Compound	Symmetry	System	Functional	Remark	Result
reaction Hf(NH2)Cp2Cl* → Hf(NH2)Cp2* + Cl* on Hf/N-terminated HfN(100)	-	-	rev-vdW-DF2	this method missed its lab check	activation energy from the adsorbed reactant 0.27 eV
β-phase Si3N4 (0001) surface functionalized with NH2 at 6.0 groups/nm² and NH at 6.0 groups/nm²	-	etch step (*N)2(*NH)SiCl + HCl(g) → (*N)(*NH)SiCl2 + *NH (HCl breaking the Si-N back bond (to *N)), periodic slab with a lateral area of 1.50 nm²	HSE06-D3(BJ)//r2SCAN+rVV10	r2SCAN+rVV10 missed its lab check on barriers; a higher saddle may lie on the way; the saddle covers only part of the step	transition state energy ETS referenced to the free reactants 2.02 eV; Ea,rev (from an intermediate) 0.17 eV
Ge on Ni's site in amorphous Ni60Nb40	-	mean over sites	PBEsol on r2SCAN geometries	not checked against measurements; a learned potential made the glass; only 2 sites gave a value; sites were chosen for an easy hop of the host's atom	impurity–vacancy binding energy with a neighboring V_Ni (positive values mean attraction) 0.22 eV; energy barrier for hopping into an adjacent Ni vacancy 0.16 eV
a-InGaZnO (In:Ga:Zn = 2:1:3)	-	Zn atom (bonded to 4 O; 3.66 Å from the defect) at an O vacancy with two H 3.6 and 3.9 Å away (charge +2; as one H on metal and a hydroxyl; the missing O was bonded to 1 In and 3 Zn; the metals nearest to the vacant site are Zn at 1.7 Å, Zn at 2.2 Å, Zn at 2.2 Å, In at 2.5 Å and Zn at 3.0 Å)	r2SCAN	not checked against measurements; a learned potential made the glass; without the cell's charged background, about 0.2 eV higher per unit of positive charge; with the core hole its sign may differ	initial-state chemical shift of the Zn 1s binding energy from its mean in the defect-free film 0.63 eV; defect-induced initial-state shift in the Zn 1s binding energy of the same atom -0.17 eV
hydrogenated amorphous silicon carbonitride (SiCN:H) with 21% H (modelled as Si46N32C26H28)	-	reaction Si-H + HBr → Si-Br + H2 of one molecule with one Si-H bond, at one 1.49 Å bond picked as typical, with the attacked Si bonded to 1 H, 1 N and 2 C, and the leaving H to 1 Si	PBE0-D3(BJ) on r2SCAN+rVV10 geometries	not checked against measurements; the glass is a bond-switching model; this glass's gap and easiest reactions may be those of defects	energy of the pre-reaction complex relative to the gas-phase molecule and the bare glass 1.09 eV
aluminium nitride	-	Zr_Al-Si_Al, charge 0, spin 1, about C1 symmetry, nucleus: Al with 4 N at 1.84 to 1.91 Å, 3.19 Å from the atom with the most spin	r2SCAN on HSE06 geometries	the isotropic part lacks core polarization	²⁷Al Fermi contact coupling A_iso 6.80 MHz; axial part b of the aluminum-27 hyperfine interaction (A∥ = A_iso + 2b) 0.47 MHz
bare Au(111)	-	ordered monolayer of the alcohol C4H10O (R-OH → RO* + ½ H2, R = butyl), 4.58 molecules per nm², 1 per cell	BEEF-vdW on rev-vdW-DF2 geometries	not checked against measurements; without the herringbone reconstruction	energy of reaction per attached molecule starting from the unfunctionalised substrate and the gas (negative if downhill) 0.88 eV; Φ_bare 5.34 eV
gaseous Ru(dmpd)I	-	dmpd: 2,4-dimethylpentadienyl	ωB97X-D3(BJ)	-	dipole moment 5.33 D
a 3-atom Al cluster on monolayer MoSe2	-	unreacted with the surface	rev-vdW-DF2	the same calculation in r2SCAN+rVV10 missed its lab check	energy change on going from the flat-lying to the heaped or upright form 0.26 eV
a single Hf adatom at an A step (with a square microfacet) of Rh(111)	-	-	RPBE	-	energy change on moving from the terrace to the foot of the step -1.005 eV
transition state of the gas-phase protolysis Cu(P(CH3)3)Cp + HCl → Cu(P(CH3)3)Cl + CpH	-	on the singlet potential energy surface	ωB97X-D3(BJ)	-	distance between the Cu and C atoms of the bond being broken 2.15 Å; Mayer bond order of the breaking Cu–C bond 0.96; distance between the H and Cl atoms of the bond being broken 1.37 Å; Mayer bond order of the breaking H–Cl bond 0.75; incipient Cu–Cl bond distance 2.71 Å; forming-bond Cu-Cl Mayer BO 0.16
bare Re(0001)	-	reaction N2H4 → NHNH2* + H* (dissociative adsorption), 1.05 nm² cell	r2SCAN+rVV10	-	ZPE(TS) − ZPE(adsorbed state) -0.24 eV; ZPE correction to the apparent activation barrier, measured from the separated reactants -0.16 eV; ZPE correction to the adsorption energy of the unreacted adsorbed state 0.08 eV; zero-point vibrational contribution to the energy of reaction, with the separated reactants as the zero of energy and the product as the final state -0.05 eV
amorphous gallium zinc oxide with an atomic Ga:Zn ratio of 5:1	-	Ga atom (bonded to 4 O at 1.80 to 1.90 Å) (the lower in coupling of 2 such), non-defective cell, melt-quench realization 3	r2SCAN with semicore states	such values missed their lab check; a learned potential made the glass	⁷¹Ga quadrupolar coupling constant C_Q -16.5 MHz
tetragonal titanium aluminum nitride (TiAlN2)	I4_1/amd, no. 141	antimony diffusion via vacancies, ordered-alloy cell, substitutional defect at N as a complex with a N monovacancy	optB86b-vdW on r2SCAN geometries	the same calculation in r2SCAN missed its lab check	activation energy of diffusion at a fixed vacancy concentration 2.47 eV
antiferrodistortive strontium titanium oxide	-	point defect Pt_Ti, charge -1, spin 1/2, about C1 symmetry, nucleus: O with 1 Ti at 1.88 Å, 1 Pt at 2.01 Å and 3 Sr at 2.63 to 2.90 Å, 2.01 Å from the atom with the most spin, mean of 2 alike	HSE06	some of the distortion may be the host's own	¹⁷O Fermi contact term -14.2 MHz; axial component of the ¹⁷O hyperfine tensor, (A∥ − A_iso)/2 -2.10 MHz; ¹⁷O NQCC -5.41 MHz; asymmetry of the EFG tensor 0.02; atomic spin population (Voronoi partitioning) 0.011 electrons; integrated s spin density inside the atomic PAW sphere 0.002 electrons
aqueous GaF2(H2O)-OGa(OH)2(H2O) + H2O2 reaction (Ga–O cleaved, etchant O–O bond preserved, Ga2O3 cluster model)	-	3 extra explicit H2O, [etchant] = 1 M, incoming ligand coordinates to the metal first	ωB97M-V/SMD//B3LYP-D4	this method missed its lab check; the metal has fewer neighbors than in many solids, so may react far more easily than its film; the metal may hold too few waters; ωB97M-V's barriers on metals are below measured ones; forms with a further bridge, which can be much lower, were left out	maximum Gibbs energy rise from the reactants or any minimum to a later transition state at 25 °C 43.8 kJ mol⁻¹; decadic logarithm of the Eyring–Polanyi rate per bond in s⁻¹ at 25 °C with etchant at 1 mol dm⁻³ 5.1
decomposition of N(CH3)2* into CH3NCH2* and H* over Ni/Si-terminated NiSi(010) (lattice constants ordered b < a < c)	-	-	harmonic transition-state theory on RPBE//rev-vdW-DF2	the barrier may be too low, as DFT didn't follow the whole path	base-10 logarithm of the forward reaction rate constant in s⁻¹ at 200 °C 7.2; base-10 logarithm of the forward reaction rate constant in s⁻¹ at 300 °C 8.2; base-10 logarithm of the forward reaction rate constant in s⁻¹ at 400 °C 9.0; log10(k_rev/s⁻¹) at 300 °C, per site at unit coverages 3.4
an Al vacancy near the interface of SiO2 on the polar faces of Al0.25Ga0.75N	-	5.8 Å into the Al0.25Ga0.75N from interface 1, the metal face, (0001), of Al0.25Ga0.75N against SiO2, at a site bonded to 4 N, Fermi level at the VBM of Al0.25Ga0.75N, against fcc Al	r2SCAN	one site in one model; the defect moves or rebonds away from this site; not converged with the cell's size; an unsure charge correction; not checked against measurements	formation energy, charge state +4 8.12 eV; formation energy, charge state +3 7.94 eV
thermal ALD of ZrAl3 on Al-terminated D023-ZrAl3(110) from Zr(CH3O)(MeCp)2(CH3), then Al(CH3)3	-	doses: 10 Pa for 2 s then 100 Pa for 10 s, with 5 s purges	a mean-field microkinetic model on optB88-vdW//rev-vdW-DF2 (worse than guessing on published processes)	this model missed its lab check; the model has no sink for the precursor's carbon, so any that stays limits growth; no growth of ZrAl3, with solid ZrC favoured; that may be false, as this functional puts deposition too far uphill	net per-cycle Al growth at 100 °C 0.00 atoms/nm²; net per-cycle Zr growth at 100 °C 0.00 atoms/nm²; net per-cycle Al growth at 200 °C 0.0054 atoms/nm²; net per-cycle Zr growth at 200 °C 0.00 atoms/nm²
IrO2	P42/mnm	Sc migration by the vacancy mechanism, on Ir's site, paired with a vacancy of Ir, rich limits set by the pure elements or spontaneous vacancies, ignoring other compounds	r2SCAN	this method missed its lab check; diffusion in real samples may be far faster	activation energy of diffusion with equilibrium vacancies, Ir-rich 8.69 eV; activation energy of diffusion with equilibrium vacancies, O-rich 5.83 eV
the reaction Al(C2H5)3Cl* + Cu* → Al(C2H5)2Cl* + Cu(C2H5)* on Al/Cu-terminated η2-CuAl(001) (axes b < c < a)	-	-	harmonic transition-state theory on rev-vdW-DF2	this method missed its lab check on barriers; the saddle is only one stage's, and another may be higher; DFT didn't follow the whole path	log₁₀(k1/s⁻¹), forward step, per site with θ = 1 for each adsorbed reactant, T = 200 °C 6.6; log₁₀(k1/s⁻¹), forward step, per site with θ = 1 for each adsorbed reactant, T = 300 °C 7.8; log₁₀(k1/s⁻¹), forward step, per site with θ = 1 for each adsorbed reactant, T = 400 °C 8.6; log10(k_rev/s⁻¹) at 300 °C, per site at unit coverages 0.9
hydroxylated α-Al2O3(0001), with 5.1 terminal OH and 5.1 bridging OH per nm²	-	etch step *Al + *OH + HBr(g) → *Al-Br + H2O(g) (HBr turning OH into H2O), 1.37 nm² cell	RPBE//r2SCAN+rVV10	not checked against measurements; a barrierless path may exist; a better way to the gas may need less; a higher saddle may lie on the way; other bonds change too; the saddle covers only a later part of the step	maximum energy increase from any state to any later state along the reaction path, counting desorption 0.43 eV
substitutional Mg at a lattice site 2.3 Å below the stepped Ru(10-15) surface	-	-	rev-vdW-DF2	this method missed its lab check on pure metals	ΔE_sub (Mg from Mg(s), Ru to Ru(s)) 0.34 eV; segregation energy relative to the equivalent site 3.9 Å below the surface (negative if this site is favored) -0.14 eV
bond scission of adsorbed CH3CH2I that gives CH2CH2I* and H* on platinum (111)	-	-	optB88-vdW//rev-vdW-DF2	not checked against measurements	surface reaction energy ΔE, each adsorbate in its own cell 0.07 eV